MS-B86bl predicts that ordered PtSi0.75Ge0.25 (Pm) has a heat of formation of -0.6 eV atom⁻¹.
r2SCAN gives NbZrAs (I4/mmm) (+1.6% biaxial strain in the (001) plane, other dimensions held) a lowest ω_opt(Γ) (< 0 if imaginary) of 105.5 cm^-1.
PBEsol gives ZrPbTe (P4/nmm) a DOS within ~0.2 eV of EF of 0.306 states/eV per atom, a modulus of rigidity (Hill average) of 47.01 GPa, a VRH-averaged elastic modulus E of 119.1 GPa, an elastic tensor component C11 of 130.9 GPa, an elastic tensor component C12 of 81.64 GPa and an elastic tensor component C13 of 41.66 GPa.
PBEsol gives AlB2N3 (P-4m2) (at 1.5 GPa) (remark: without LO-TO splitting) a top zone-centre optical mode of 1156 cm^-1.